First-principles data

HSE gives interstitial Ir in α-Al2O3 (charge 0, spin 1/2, about C1 symmetry, nucleus: Al with 6 O at 1.85 to 1.97 Å, 4.11 Å from the atom with the most spin) (remark: this charge is never the stable one; the isotropic part lacks core polarization) a smallest-magnitude principal component of A(²⁷Al) of 16.2 MHz, a principal ²⁷Al hyperfine coupling of second-largest magnitude of 16.4 MHz and a largest-magnitude principal component of A(²⁷Al) of 20.7 MHz.
HSE predicts that the Ti-Si pair (Ti(Al)–Si(Al)) in AlN (charge +1, spin 1/2, about C1 symmetry, nucleus: Al with 4 N at 1.88 to 1.89 Å, 3.13 Å from the atom with the most spin) (remark: the isotropic part lacks core polarization) has a smallest-magnitude principal component of A(²⁷Al) of 7.48 MHz, a principal ²⁷Al hyperfine coupling of second-largest magnitude of 7.74 MHz and a largest-magnitude principal component of A(²⁷Al) of 10.9 MHz.
HSE gives the C-Al pair (C(i)–Al(C)) in C (space group Fd-3m, no. 227) (charge -2, spin 1/2, about Cs symmetry, nucleus: Al with 5 C at 1.80 to 2.04 Å, part of the defect, 2.4 Å from the atom with the most spin) (remark: the isotropic part lacks core polarization) a smallest-magnitude principal component of A(²⁷Al) of 2.43 MHz, a principal ²⁷Al hyperfine coupling of second-largest magnitude of 2.71 MHz and a largest-magnitude principal component of A(²⁷Al) of 5.52 MHz.
HSE predicts that Al on Hf's site next to Al on Hf's site in monoclinic HfO2 (space group P21/c) (charge -1, spin 1/2, about C1 symmetry, nucleus: Al with 6 O at 1.87 to 2.03 Å, part of the defect, 1.92 Å from the atom with the most spin) (remark: this charge is never the stable one; the isotropic part lacks core polarization) has a smallest-magnitude principal component of A(²⁷Al) of -18.5 MHz, a principal ²⁷Al hyperfine coupling of second-largest magnitude of -21.5 MHz and a largest-magnitude principal component of A(²⁷Al) of -21.8 MHz.